When CaPbTi$_{2}$O$_{5}$S (Amm2) is calculated with GGA-PBE, the computed band gap is 1.80 eV.
We ran HSE06@PBE on Ca$_{2}$MgZn$_{3}$O$_{6}$ (R3) (ε$_{biax}$ = -2% in the (0001) plane) and found that its computed band gap is 3.39 eV.
When LaPb$_{2}$TaO$_{6}$ (R$\bar{3}$) (+2.4% [11$\bar{2}$0]/[0001] shear strain) is calculated with GGA-PBEsol, the computed band gap is 2.65 eV.
When Ag$_{2}$TaNbO$_{6}$ (R3) is calculated with PBE0@PBE, the computed band gap is 4.71 eV.